With r2SCAN+rVV10, we obtain for C30H16Cl2CuN4O4 [P-1] a hole mass (at 2° from c) of 8.8 m_e and a hole mass (at 11° from the normal to the bc plane) of 47 m_e.
Calculations on AgCsBr2 [P4/nmm] with r2SCAN+rVV10 yield a hole mass (in the ab plane) of 0.71 m_e.
With r2SCAN, we obtain for CeCrN2H [P4/mmm] a hole mass (in the ab plane) of 4.1 m_e.
Calculations on MgTiWP3O12 [Cc] with r2SCAN+U yield a hole mass (at 6° from c) of 28 m_e.
With r2SCAN+rVV10, we obtain for TiTl3Cl7 [Cm] a hole mass (along c) of 0.73 m_e, a hole mass (along b) of 3.4 m_e and a hole mass (normal to the bc plane) of 15 m_e.
With r2SCAN+rVV10, we obtain for CoTeCl [C2/m] a hole mass (at 19° from [10−1]) of 2.3 m_e, a hole mass (along b) of 3.1 m_e and a hole mass (at 22° from [101]) of 7.8 m_e.
Calculations on C18H28Br2 [P-1] with r2SCAN+rVV10 yield a hole mass (at 15° from c) of 6.7 m_e, a hole mass (at 18° from the normal to the bc plane) of 14 m_e and a hole mass (at 13° from the normal to the ac plane) of 29 m_e.
With r2SCAN, we obtain for NiTeS [Pmn21] a hole mass (along b) of 0.37 m_e, a hole mass (along a) of 0.77 m_e and a hole mass (along c) of 0.99 m_e.